Calculated properties

## Rh3Ru5 [P2/m, monoclinic]
vdW-DF2 results
N(E) within ~0.2 eV of E_F: 1.030 states/eV per atom

## Ta4InGa [C2/m, monoclinic]
DFT (r2SCAN) results
volume per atom: 18.1 A^3/atom